Computed values

crystal & space group & functional & ω$_{max}$(Γ) with LO–TO splitting [1/cm] \\
\hline
GdB$_{3}$O$_{6}$ & P-1 & r2SCAN, with HSE06's ε∞ & 1578 \\